Simulation summary

CaSc2S4 (space group Cmcm) was studied in r2SCAN, where its average net Bader charge per Ca atom equals 1.54 e, its average net Bader charge per Sc atom equals 1.88 e and its average net Bader charge per S atom equals -1.33 e.
Within r²SCAN+rVV10, BaSb (space group No. 61) is found to have an average net Bader charge per Ba atom of 1.28 e and an average net Bader charge per Sb atom of -1.28 e.
Within r2SCAN, Zn6Ga (space group R-3) is found to have an average net Bader charge per Zn atom of 0.01 e and an average net Bader charge per Ga atom of -0.04 e.
α-palladium dichloride was studied in r²SCAN+rVV10, where its average net Bader charge per Pd atom equals 0.69 e and its average net Bader charge per Cl atom equals -0.35 e.
Within r2SCAN, GdFeC₂ (space group No. 38) is found to have an average net Bader charge per Gd atom of 1.72 e, an average net Bader charge per Fe atom of 0.42 e and an average net Bader charge per C atom of -1.07 e.
Within r2SCAN, LaYAgAu (space group F-43m) is found to have an average net Bader charge per La atom of 1.43 e, an average net Bader charge per Y atom of 1.64 e, an average net Bader charge per Ag atom of -1.26 e and an average net Bader charge per Au atom of -1.80 e.
RbKReH₉ (space group No. 62) was studied in r2SCAN, where its average net Bader charge per Rb atom equals 0.83 e, its average net Bader charge per K atom equals 0.87 e, its average net Bader charge per Re atom equals 1.23 e and its average net Bader charge per H atom equals -0.33 e.
Within r2SCAN, Zr₂Pd₅Pt (space group No. 55) is found to have an average net Bader charge per Zr atom of 1.84 e, an average net Bader charge per Pd atom of -0.54 e and an average net Bader charge per Pt atom of -0.95 e.
CsK₂VBr₈ (space group No. 10) was studied in r²SCAN+rVV10, where its average net Bader charge per Cs atom equals 0.87 e, its average net Bader charge per K atom equals 0.85 e, its average net Bader charge per V atom equals 1.71 e and its average net Bader charge per Br atom equals -0.53 e.
Zr₅In₂Si₂ (space group No. 64) was studied in r2SCAN, where its average net Bader charge per Zr atom equals 1.19 e, its average net Bader charge per In atom equals -1.21 e and its average net Bader charge per Si atom equals -1.77 e.
WNi₃Pt₁₂ (space group No. 123) was studied in r2SCAN, where its average net Bader charge per W atom equals 1.46 e, its average net Bader charge per Ni atom equals 0.53 e and its average net Bader charge per Pt atom equals -0.25 e.
Within r2SCAN, Sc₂Co₂Sn (space group No. 15) is found to have an average net Bader charge per Sc atom of 1.50 e, an average net Bader charge per Co atom of -1.09 e and an average net Bader charge per Sn atom of -0.84 e.
Within r2SCAN, NaLiHSiB3O8 (space group P21/c) is found to have an average net Bader charge per Na atom of 0.90 e, an average net Bader charge per Li atom of 0.90 e, an average net Bader charge per H atom of 0.61 e, an average net Bader charge per Si atom of 3.33 e, an average net Bader charge per B atom of 2.44 e and an average net Bader charge per O atom of -1.63 e.
Within r²SCAN+rVV10, Rb₂GeCl₄F₂ (space group No. 12) is found to have an average net Bader charge per Rb atom of 0.88 e, an average net Bader charge per Ge atom of 2.27 e, an average net Bader charge per Cl atom of -0.64 e and an average net Bader charge per F atom of -0.75 e.
Ba2EuUO6 (space group P21/c) was studied in r2SCAN, where its average net Bader charge per Ba atom equals 1.57 e, its average net Bader charge per Eu atom equals 1.92 e, its average net Bader charge per U atom equals 2.81 e and its average net Bader charge per O atom equals -1.31 e.
Within r2SCAN, Ba2IrGa6 (space group P-3m1) is found to have an average net Bader charge per Ba atom of 1.20 e, an average net Bader charge per Ir atom of -1.42 e and an average net Bader charge per Ga atom of -0.16 e.
Within r2SCAN, Mn₂Rh₃Ir₂ (space group No. 12) is found to have an average net Bader charge per Mn atom of 0.90 e, an average net Bader charge per Rh atom of -0.24 e and an average net Bader charge per Ir atom of -0.53 e.
Ti₃Fe₄P₄ (space group No. 71) was studied in r2SCAN, where its average net Bader charge per Ti atom equals 1.46 e, its average net Bader charge per Fe atom equals 0.07 e and its average net Bader charge per P atom equals -1.16 e.
Within r²SCAN+rVV10, C₁₂H₁₈S₆ (space group No. 148) is found to have an average net Bader charge per C atom of -0.05 e, an average net Bader charge per H atom of 0.05 e and an average net Bader charge per S atom of -0.07 e.
Sc4AuAl12 (space group Im-3m) was studied in r2SCAN, where its average net Bader charge per Sc atom equals 1.36 e, its average net Bader charge per Au atom equals -3.36 e and its average net Bader charge per Al atom equals -0.17 e.
CaTa₄O₈ (space group No. 8) was studied in r2SCAN, where its average net Bader charge per Ca atom equals 1.60 e, its average net Bader charge per Ta atom equals 2.22 e and its average net Bader charge per O atom equals -1.31 e.
Within r2SCAN, Hf₃ZrBN₃ (space group No. 221) is found to have an average net Bader charge per Hf atom of 1.94 e, an average net Bader charge per Zr atom of 2.06 e, an average net Bader charge per B atom of -2.01 e and an average net Bader charge per N atom of -1.95 e.
Within r²SCAN+rVV10, NaGeI₃ (space group No. 11) is found to have an average net Bader charge per Na atom of 0.86 e, an average net Bader charge per Ge atom of 0.77 e and an average net Bader charge per I atom of -0.54 e.
PrScGe (space group I4/mmm) was studied in r2SCAN, where its average net Bader charge per Pr atom equals 1.24 e, its average net Bader charge per Sc atom equals 0.98 e and its average net Bader charge per Ge atom equals -2.22 e.
CoPdO₄ (space group No. 14) was studied in r²SCAN+U, where its average net Bader charge per Co atom equals 1.64 e, its average net Bader charge per Pd atom equals 1.63 e and its average net Bader charge per O atom equals -0.82 e.
Ba₂MgIn₆ (space group No. 164) was studied in r2SCAN, where its average net Bader charge per Ba atom equals 1.17 e, its average net Bader charge per Mg atom equals 1.32 e and its average net Bader charge per In atom equals -0.61 e.
Within r²SCAN+rVV10, C₇H₉N₃O₂ (space group No. 2) is found to have an average net Bader charge per C atom of 0.46 e, an average net Bader charge per H atom of 0.26 e, an average net Bader charge per O atom of -1.26 e and an average net Bader charge per N atom of -1.00 e.
Sr₂YRh₄Sn₃ (space group No. 115) was studied in r2SCAN, where its average net Bader charge per Sr atom equals 1.40 e, its average net Bader charge per Y atom equals 1.55 e, its average net Bader charge per Rh atom equals -1.10 e and its average net Bader charge per Sn atom equals 0.01 e.
AgNi(O₂)₂ (space group No. 2) was studied in r²SCAN+U, where its average net Bader charge per Ag atom equals 0.95 e, its average net Bader charge per Ni atom equals 1.35 e and its average net Bader charge per O atom equals -0.57 e.
Within r²SCAN+rVV10, LaAg₂SbSe₄ (space group No. 74) is found to have an average net Bader charge per Ag atom of 0.41 e, an average net Bader charge per La atom of 1.81 e, an average net Bader charge per Sb atom of 0.97 e and an average net Bader charge per Se atom of -0.90 e.
ScPd3In2 (space group P4/mmm) was studied in r2SCAN, where its average net Bader charge per Sc atom equals 1.64 e, its average net Bader charge per Pd atom equals -0.90 e and its average net Bader charge per In atom equals 0.53 e.
SrIr3Ga4 (space group P4/mmm) was studied in r2SCAN, where its average net Bader charge per Sr atom equals 1.42 e, its average net Bader charge per Ir atom equals -1.27 e and its average net Bader charge per Ga atom equals 0.59 e.